Simulation summary

EAM (force field) run on orthorhombic WPt5 (space group Cmmm) finished: bulk modulus K = 229 GPa
MACE-MPA-0 (machine-learned potential) run on Ba2SrInGaSn2 (space group P1) finished: bulk modulus K = 27 GPa
MACE-MPA-0 (machine-learned potential) run on orthorhombic YbNi2AsP (space group Fmm2) finished: bulk modulus K = 108 GPa
HISS run on cubic Sr2UNiO6 (space group Fm-3m) (remark: doubtful) finished: bulk modulus K = 141 GPa
PBEsol run on BeCd2SeTe2 (space group Imm2) finished: bulk modulus K = 50 GPa
r²SCAN run on monoclinic ordered Al0.25In0.75As0.25Sb0.75 (space group Cm) finished: bulk modulus K = 50 GPa
PBEsol run on hexagonal LaHfAu2Ga2 (space group P-6m2) finished: bulk modulus K = 108 GPa
MACE-MPA-0 (machine-learned potential) run on orthorhombic BaZn2O3 (space group Immm) finished: bulk modulus K = 105 GPa
PBEsol run on tetragonal SrRuZnP (space group P4/nmm) finished: bulk modulus K = 59 GPa
PBEsol run on tetragonal Ti5S4 (space group I4/m) finished: bulk modulus K = 105 GPa
PBEsol run on tetragonal Ir8Cu (space group I4/mmm) finished: bulk modulus K = 351 GPa
PET-OMAD-S (machine-learned potential) run on Ba4PtP (space group C2/c) finished: bulk modulus K = 19 GPa